crystal & symmetry & case & theory & remark & result \\
\hline
Au5Cu3 & P4/mmm & - & TM & - & DOS near EF (about ±0.2 eV) 0.305 states/eV per atom \\
NaInSTe & Cc & - & r2SCAN+SOC & doubtful & harmonic average of the effective mass of holes over crystal directions 0.609 m_e \\
La2YAlO6 & R-3 & - & GGA-PBEsol & - & min. optical phonon freq. at Γ (imag. as negative) 80.35 cm-1; mean high-frequency relative permittivity 4.783; lattice thermal conductivity (κxx + κyy + κzz)/3 at 300 K 1.930 W/(m K); lattice thermal conductivity perpendicular to the c axis at 300 K 2.042 W/(m K); lattice contribution to the c-axis thermal conductivity at 300 K 1.706 W/(m K); directionally averaged lattice thermal conductivity at 300 K without isotope scattering 1.930 W/(m K) \\
Hg2Zn4S3Se3 & P3m1 & +2% uniaxial strain along [0001] & PET-OMAD-S (machine-learned potential) & - & E_strain 2.595 meV atom⁻¹; uniaxial stress (tension positive) 1.831 GPa \\
Na2Mg2SbBi & P4mm & - & GGA-PBEsol & - & theoretical band gap 0.59 eV \\
Ca3AgMg2 & P4/mmm & - & GGA-PBEsol & without LO-TO splitting & highest phonon wavenumber at q = 0 (without LO–TO splitting) 207 cm-1 \\
ordered Sn0.125Ge0.75Si0.125 & P3m1 & at 1 GPa & GGA-PBEsol & without LO-TO splitting & highest phonon wavenumber at q = 0 (without LO–TO splitting) 365 cm-1 \\
Mg2Hg2Se3Te & P3m1 & +2% biaxial strain in the (0001) plane & HSE & - & atomic volume 30.3 Å³ per atom \\